Calculated properties

Crystal & Space group & Case & Method & Remark & Result \\
\hline
In-Ga-Zn oxide (amorphous, 1:1:4 metal atomic ratio) & - & O atom (bonded to 1 In and 3 Zn; 3.95 Å from the defect) at interstitial H (charge -1; as a hydroxyl; nearest metals Zn at 2.4 Å, Ga at 2.6 Å, Zn at 2.6 Å, Ga at 2.7 Å and Zn at 2.8 Å) & HSE06 on r2SCAN geometries & such values missed their lab check; a learned potential made the glass; the structure isn't a minimum in HSE06; it may ionize in a larger cell; metals trap two of the electrons, and in HSE06 such forms are almost never as stable as charge +1; includes a lasting rearrangement of the glass & ¹⁷O C_Q -2.21 MHz \\
a single Pt adatom at a close-packed step of Au(100) & - & - & PBEsol & the same calculation in r2SCAN+rVV10 missed its lab check on barriers; the adatom is metastable, as it's lower once it enters or rearranges the surface & hop barrier on the terrace at the top of the step 1.255 eV; Ed for hopping along the lower side of the step edge 0.718 eV; barrier for adatom descent by rolling over the step edge, from the upper-edge site 1.543 eV; Ehrlich–Schwoebel barrier for hopping (step-descent saddle energy minus terrace saddle energy) 0.206 eV; activation energy for step descent via the exchange mechanism, starting at the upper edge 0.377 eV; ESB for descent by exchange (descent transition state relative to terrace transition state) -0.960 eV \\
In-Ga-Zn oxide (amorphous, 3:1:1 metal atomic ratio) & - & O atom (bonded to 3 In; to 4 In without the defect; 3.30 Å from the defect) at an O vacancy holding one H (charge +1; as H on metal; the missing O was bonded to 2 In, 1 Ga and 1 Zn; nearest metals Ga at 1.7 Å, In at 2.2 Å, In at 2.3 Å, Zn at 2.7 Å and Ga at 3.2 Å) & LAK on r2SCAN geometries & such values missed their lab check; a learned potential made the glass; includes a lasting rearrangement of the glass & ¹⁷O C_Q 3.97 MHz \\
Sb-doped Σ11 (332)[1-10] symmetric tilt grain boundary in bcc Mo & - & solute coverage of one atom per 0.93 nm² & r2SCAN & not checked against measurements & solute energy at the fracture surface, left in place after cleavage, relative to substitutional solution in bulk Mo (negative = segregates) -2.49 eV \\
amorphous GeS2 with one added Ir atom & - & ensemble mean over amorphous models, lowest-energy site in each & PBEsol on r2SCAN geometries & not checked against measurements; a learned potential made the glass; the guest binds to a flaw of the glass in some cells & trap level Et − Ev (+/0) 0.35 eV; trap level Et − Ev (0/-) 0.49 eV \\
amorphous gallium zinc oxide with an atomic Ga:Zn ratio of 2:1 & - & O atom (bonded to 2 Ga and 1 Zn; 2.69 Å from the defect) at interstitial H (charge -1; as H on metal; nearest metals Ga at 1.5 Å, Ga at 2.5 Å, Ga at 2.8 Å, Ga at 3.0 Å and Ga at 3.1 Å) & LAK on r2SCAN geometries & such values missed their lab check; a learned potential made the glass; usually not the lowest form at this charge & ¹⁷O C_Q 4.53 MHz \\
Na adatom on Ag(111) & - & - & transition-state theory on RPBE with r2SCAN+rVV10's prefactor & the same calculation in r2SCAN+rVV10 missed its lab check on barriers; only a scale, as the barrier is under 3 kT & adatom hop rate per path along the easy diffusion direction at 25 °C 7e+11 s⁻¹; adatom hop rate per path along the easy diffusion direction at 100 °C 7.6e+11 s⁻¹; adatom hop rate per path along the easy diffusion direction at 250 °C 8.4e+11 s⁻¹; adatom hop rate per path along the easy diffusion direction at 400 °C 8.9e+11 s⁻¹ \\
reaction Ir(EtCp)(cod)* + O* → Ir(cyclo[C(CHCH3)CHCHCHCH])(cod)* + OH* on Ir(211) & - & cod: 1,5-cyclooctadiene & optB88-vdW//rev-vdW-DF2 & this method puts whole depositions too far uphill; an adsorbate's ring lies on the surface, and has nearly left its metal & surface reaction energy ΔE, each adsorbate in its own cell -0.85 eV \\
cubic Y2O3 & Ia-3 & Ca on Y's site next to interstitial H, charge -1, spin 1/2, on the Y site with 6 O at a mean 2.28 Å, about C1 symmetry, nucleus: O with 4 Y at 2.25 to 2.32 Å, 2.76 Å from the atom with the most spin & DD-PBE0 on HSE06 geometries & this charge is never the stable one & ¹⁷O A_iso -6.71 MHz; ¹⁷O dipolar hyperfine coupling T (A∥ = a_iso + 2T) -4.15 MHz; ¹⁷O quadrupolar coupling constant CQ -0.77 MHz; site spin magnetisation (Voronoi-cell integration) 0.022 electrons \\
SiCl4 adsorbed on Ru/Si-terminated CsCl-type RuSi(110) precovered with 16.5 Ru per nm² & - & 0.97 nm² cell & rev-vdW-DF2 & the program warned about an electronic state & total net Bader charge summed over the adsorbate atoms 0.00 e; adsorption-induced work function change -0.99 eV; ω_max of the adsorbate (harmonic) 599 cm^-1 \\
Zn2SnO4 (P4122) with 3.12% of the O sites occupied by H (1.5×10²¹ cm⁻³) & - & q = 0 dopants repeated periodically, site bonded to 3 Zn and 1 Sn, r2SCAN lattice constants of the undoped host, site point group 1, spin-orbit omitted & r2SCAN & the same calculation in HSE06 missed its lab check & computed doping-induced band gap change between the host-like band edges 0.284 eV \\
Si–O bond cleavage in SiF3-OSi(OH)3 (a cluster model of SiO2) by HF2⁻ in aqueous solution & - & etchant 1 mol dm⁻³, 1 additional explicit solvent water, associative mechanism & ωB97M-V/C-PCM//B3LYP-D4 & this method missed its lab check; with so few waters the separated reactants lie too high, so the etchant seems too reactive & Int3 adduct free energy vs. free reactants (25 °C) -41.5 kJ/mol; relative Gibbs energy of TS4 (Si-O bond breaking, 25 °C, separated reactants set to zero) -25.9 kJ/mol; Gibbs free energy of the product complex relative to the separated reactants at 25 °C -45.2 kJ/mol \\
clean (001)-oriented monoclinic HfO2 surface & - & C atom (in C4F4; bonded to 2 C, and to Hf of the surface) of reacted hexafluorobutadiene (split into C4F4 (on Hf and O) and 2 × F (on Hf)), adsorption density 0.95 nm⁻² & HSE06 ΔSCF on r2SCAN+rVV10 geometries & not checked against measurements; the surface is metastable, as it has a lower form; other products may be lower; less sure, as electrons probably drifted into a level that the hole pulls down & core-level C 1s binding-energy shift relative to C bonded to 2 C and F in gaseous C4F6 -4.05 eV \\
O interstitial (O_i) near the interface, o-HfO2(100) on a-SiO2 & - & 0.1 Å into the orthorhombic HfO2 from interface 1, bonded to 4 Hf at charge +1, bonded to 3 Hf at charge -2 & r2SCAN & one site in one model; the defect moves or rebonds away from this site; its depth differs with its charge; the same calculation in HSE06 missed its lab check & position of the 0/-2 level above the valence-band top of orthorhombic HfO2 1.79 eV \\
(001)Ge/GeO2 structure (model no. 2) & - & Ge dangling bond (backed by three Ge) (charge -1; 2.0 Å into the Ge from the interface; nearest its centre are Ge at 0.0 Å, Ge at 2.5 Å and Ge at 2.5 Å) in a stack & PBEsol on HSE06 geometries & atoms' shifts narrowly missed their lab check; one small model of the interface & Ge 2p ΔBE due to the defect (initial state, single atom, r = 4.2 Å from the defect centre) -0.19 eV; mean defect-induced chemical shift of the germanium 2p binding energy (initial state, 2 atoms at 4.3 Å from the defect centre) -0.19 eV \\
gaseous NbCl5(PMe3)⁻ & - & doublet, anion of: pentachloro(trimethylphosphine)niobium & ωB97X-D3(BJ) & - & ∠(Cl–Nb–P)_max 172 deg \\
hydroxylated monoclinic ZrO2(001), with 7.5 bridging OH per nm² & - & reaction O-H* + WF6 → O-WF5* + HF (first ligand exchange), 1.07 nm² cell & r2SCAN+rVV10 & - & vacuum-referenced highest occupied level of the unreacted slab -7.10 eV; lowest unoccupied eigenvalue of the slab prior to the step (E_vac = 0) -2.71 eV; change in outward electric dipole moment per cell on forming the activated complex from the unreacted surface -0.67 e Å \\
4H-SiC & P63mc & Cr on C's site, 4H polytype, quasi-cubic (k) C site, neutral, 2 unpaired electrons, Cr relaxed off the site, like an interstitial beside a vacancy, 1e20 defects/cm³, averaged over directions & HSE06 (partly with r2SCAN force constants) + T-matrix and Boltzmann transport & the same calculation in r2SCAN missed its lab check; leaves out scattering by the defect's spin or reorientation; from a small supercell, whose images affect the defect strongly & lattice thermal conductivity at 300 K with defect scattering from the mass difference only 265 W/mK; phonon thermal conductivity at 300 K with defect-induced force-constant changes but no mass difference 189 W/mK \\
ordered Hf0.5Zr0.5O2 & Pc, monoclinic & complex formed by an Al substitutional on Zr and an Y substitutional on Zr (Al_{Zr}–Y_{Zr}), ordered phase of the alloy, minimum-energy defect configuration at each q & HSE06 & the pair may not be bound; its two charges lie on unlike sites or axes; not checked against measurements & trap level Et − Ev (0/2-) 1.47 eV; pressure derivative of the (0/-2) level position above the valence-band maximum -6 meV/GPa; linear pressure coefficient of E_CBM − ε(0/-2) 16 meV/GPa \\
decomposition of AlH(CH3)2* to AlH(CH3)* + CH3* on Cp-covered Al/Ni-terminated NiAl(110) at 2.4 Cp/nm² & - & in-plane cell area 1.64 nm² & rev-vdW-DF2 & this method missed its lab check on clean surfaces' barriers; the layer rearranges into a higher form than its reference, and a lower one may exist; the search may have missed a lower arrangement of the layer & reaction barrier measured from the adsorbed reactant 0.63 eV \\
pristine Ta(110) & - & surface Ta atom (bonded to 10 Ta, and to 5 C of the adsorbate; level with the adsorbate-free surface's top heavy atom) beside intact adsorbed HfCp(NMe2)3, adsorption density 0.81 nm⁻² & r2SCAN+rVV10 & partly dissociated, with a bond stretched by over 18% & shortest Ta–Ta bond length 2.77 Å; upper end of the Ta–Ta bond-length range 3.26 Å; distance from Ta to the nearest C atom of the adsorbate 2.28 Å; longest Ta–C(ads) bond length 2.72 Å \\
cubic Cu (copper) & Fm-3m, cubic & Co impurity on the (111) surface, stepped (557) surface, no reconstruction, close-packed A steps separated by 12.4 Å terraces, one topmost-layer Cu replaced by Co every 7.6 Å along the bottom of the step & PBEsol & converged only to about 0.04 eV & work function minus that of the bare surface 0.08 eV \\
amorphous indium zinc oxide with an atomic In:Zn ratio of 5:1 & - & In atom (bonded to 4 O; 3.16 Å from the defect) at two interstitial H from a split H2 (charge 0; as one H on metal and a hydroxyl; the metals nearest to either H are In at 1.8 Å, Zn at 2.3 Å, Zn at 2.4 Å, In at 2.8 Å and In at 2.8 Å) & HSE06 on r2SCAN geometries & such values missed their lab check, which had only other elements; a learned potential made the glass & C_Q (e²qQ/h) of ¹¹⁵In 315 MHz \\
theta-alumina & C2/m, monoclinic & complex formed by a N substitutional on O and a Si substitutional on Al (N_{O}–Si_{Al}), lowest formation energy configuration for each q & DD-r2SCAN & not checked against measurements & relaxation volume of the defect with charge 0 -0.4 Å3; formation energy sensitivity to equibiaxial tensile strain in the (001) plane for the defect with charge 0, ∂E_form/∂ε -17 meV/%; slope of defect formation energy vs. axial tensile strain, uniaxial stress in the [100] direction, q = 0 -31 meV/% \\
hexagonal MoP (molybdenum phosphide) & P-6m2, hexagonal & vacancy-mediated migration of Be, on the Mo sublattice, in a pair with one Mo vacancy & r2SCAN & not checked against measurements; a structure wasn't relaxed in its final electronic state & impurity–vacancy binding energy (positive if attractive) 0.27 eV \\
In-Ga-Zn oxide (amorphous, 2:1:3 metal atomic ratio) & - & Zn atom (bonded to 4 O at 1.93 to 1.99 Å), melt-quench model no. 3, without defects & HSE06 on r2SCAN geometries & such values missed their lab check; a learned potential made the glass & nuclear quadrupole coupling constant C_Q of ⁶⁷Zn 25.4 MHz \\
CH3CCH* dissociation to CH2CCH* + H* on the HfN(100) surface exposing both Hf and N & - & - & r2SCAN+rVV10//rev-vdW-DF2 & the same calculation in rev-vdW-DF2 missed its lab check & reaction barrier measured from the adsorbed reactant 1.06 eV; Ea,app (from the gas-phase reactant) -1.04 eV \\
OH-covered β-Ga2O3(010) (terminal hydroxyl density 5.8 nm⁻², bridging hydroxyl density 5.8 nm⁻²) & - & surface Ga atom (bonded to 5 O, and to O of the adsorbate; 1.8 Å below the adsorbate-free surface's top heavy atom) beside the adsorbed product of the step O-GaMe2* + N2O → O-GaMe(OMe)* + N2 (earlier: GaMe3 binds at O-H and loses Me as CH4), adsorption density 0.73 nm⁻² & PBEsol ΔSCF on r2SCAN+rVV10 geometries & its lab check passed, but had no case like this; its calibration, in a metal, may not carry over; the product may have lower forms & Ga 2p3/2 BE (vs. E_vac of the adsorbate-free surface, one-point calibration to experiment) 1122.09 eV \\
stibnite antimony trisulfide & Pnma, orthorhombic & C substitutional on S (C_{S}), Wyckoff position 4c, coordinated by 3 Sb at an average distance of 2.72 Å, most favourable growth conditions, Δμ_C = 0 eV and Δμ_S = -0.53 eV relative to the elemental phases & r2SCAN+rVV10 with HSE06 band edges & an unsure finite-size correction; not checked against measurements & formation energy E_f of the defect with charge +6 for a Fermi level at the top of the valence band -1.08 eV \\
InP (indium phosphide) & - & migration of the N_{P}–V_{P} pair, path: the lowest for long-range travel, charge -1 & HSE06 & a rival form or path lies close; the same calculation in r2SCAN missed its lab check & migration volume (positive if pressure raises the barrier) 8.9 Å3; biaxial strain sensitivity of the activation energy for migration, (001) plane, tension positive, signed minimum over orientations -186 meV/%; rate of change of the diffusion barrier with equibiaxial tensile strain in the (001) plane, highest value over orientations 55 meV/%; minimum strain derivative of the migration barrier over orientations, uniaxial stress along [110] (tensile strain positive) -125 meV/%; upper limit over orientations of the slope of hopping barrier versus tensile strain, uniaxial loading along [110] 85 meV/% \\
argutite (germanium dioxide) & - & Mn substitutional on Ge (Mn_{Ge}), charge -1, spin 2, about D2h symmetry, nucleus: Ge with 6 O at 1.87 to 1.93 Å, 3.41 Å from the atom with the most spin, mean of 4 alike & DD-PBE0 on HSE06 geometries & - & e²qQ/h of ⁷³Ge 13.6 MHz; site spin magnetisation (Voronoi-cell integration) 0.002 electrons \\
ZrS2 & P-3m1 & (0001) surface, 1T polytype, 17.6 Å slab, relaxed in the 1×1 cell, cut between atomic planes 2.97 Å apart, with S outermost on both sides, for the Zr atom 1.44 Å below the outermost atom & r2SCAN+rVV10 & - & outward displacement from the ideal bulk position 0.00 Å; in-plane displacement from the bulk position 0.00 Å; Bader charge 2.17 e; nearest Zr–S separation 2.566 Å \\